Within PET-OMAD-S (machine-learned potential), CuSn$_2$ (space group No. 225) is found to have a bulk modulus of 72 GPa.
Within PBEsol, YAu$_2$Zn$_3$ (space group No. 191) is found to have a bulk modulus of 116 GPa.
GaAs (space group No. 36) was studied in PET-OMAD-S (machine-learned potential), where its bulk modulus equals 65 GPa. As measured, GaAs (cubic, F-43m) has a bulk modulus of 75 GPa.
Within PET-OMAD-S (machine-learned potential), RhCu$_2$Al (space group No. 123) is found to have a bulk modulus of 170 GPa.
Cd$_6$ZnS$_7$ (space group No. 160) was studied in Stillinger-Weber (force field), where its bulk modulus equals 66 GPa.
Within PET-OMAD-S+D3(BJ) (machine-learned potential), ZnGa$_2$SnN$_4$ (space group No. 82) is found to have a bulk modulus of 169 GPa.
Within HSE06, CaAg2GaGe (space group I4mm) is found to have a bulk modulus of 65 GPa.
Within PET-OMAD-S (machine-learned potential), SrMgIn$_2$ (space group No. 225) is found to have a bulk modulus of 36 GPa.
Within HSE06, OsCuAl (space group No. 129) is found to have a bulk modulus of 192 GPa.
RbGaAsH (space group No. 156) was studied in PET-OMat-S (machine-learned potential), where its bulk modulus equals 30 GPa.
RuNi$_2$Ge$_4$ (space group No. 166) was studied in MACE-MPA-0 (machine-learned potential), where its bulk modulus equals 127 GPa.
Mg$_2$Zn$_3$S$_4$Se (space group No. 160) was studied in PET-OMAD-S (machine-learned potential), where its bulk modulus equals 64 GPa.
ordered Ba$_{0.125}$Sr$_{0.875}$Si$_2$ (space group No. 6) was studied in PBEsol, where its bulk modulus equals 38 GPa.
Sr$_2$AsCl (space group No. 166) was studied in vdW-DF2, where its bulk modulus equals 29 GPa.
Ge$_7$C (space group No. 6) was studied in MACE-MPA-0 (machine-learned potential), where its bulk modulus equals 72 GPa.
Ag3AuSn (space group Cm) was studied in MACE-MPA-0 (machine-learned potential), where its bulk modulus equals 76 GPa.